First-principles data

Compound & System & Theory & Remark & Mean polar displacement of Ti along a [Å] & Mean polar displacement of Ti along b [Å] & Mean polar displacement of Ti along c [Å] \\
\hline
anatase TiO$_{2}$ co-doped with 1 Dy on Ti and 1 F on O sites per 8 formula units & lowest-energy arrangement identified, unstressed, Cm, a ≤ b in the ideal anatase setting & DFT-LDA & not checked against measurements; the anatase cell is probably only metastable; includes local shifts around the defects & 0.017 & 0.000 & 0.056 \\
perovskite-type CaTiO$_{3}$ in which scandium replaces 1 of the titanium atoms and fluorine replaces 1 of the oxygen atoms in 8 formula units & most stable configuration found, fully relaxed, P1 symmetry, pseudocubic a ≤ b ≤ c & DFT (PBEsol) & not checked against measurements; functionals disagree on how polar it is; includes local shifts around the defects & 0.023 & 0.029 & 0.032 \\
perovskite SrTiO$_{3}$ with 1 Sr replaced by Zn in a supercell of 8 formula units & stress-free, space group Amm2, pseudocubic axes a ≤ b ≤ c & DFT (PBEsol) & not checked against measurements; omits the quantum motion that keeps real SrTiO3 non-polar; includes local shifts around the defects & 0.000 & 0.116 & 0.116 \\
perovskite SrTiO3 with 1 Ce for Ti in 4 formula units & stress-free, space group P1, pseudocubic axes a ≤ b ≤ c & DFT (PBEsol) & not checked against measurements; omits the quantum motion that keeps real SrTiO3 non-polar; includes local shifts around the defects & 0.087 & 0.081 & 0.157 \\